DFT results

When MgCuSe2 (Pmn21) is calculated with DFT-PBEsol, the theoretical density is 4.464 g/cm3, the average nearest-neighbor distance ⟨d_NN⟩ is 2.410 Å, the a-axis length is 4.006 Å, the lattice parameter b is 6.983 Å, the lattice parameter c is 6.537 Å and the mean bond length between the Cu site and its 4 nearest neighbours is 2.375 Å.
We ran DFT-PBEsol on C2 Nb1 Y1 (R-3m) and found that its theoretical density is 6.634 g/cm3, its average nearest-neighbor distance ⟨d_NN⟩ is 2.298 Å, its a-axis length is 3.276 Å, its lattice parameter c is 16.63 Å and its mean bond length between the Y site and its 6 nearest neighbours is 2.451 Å.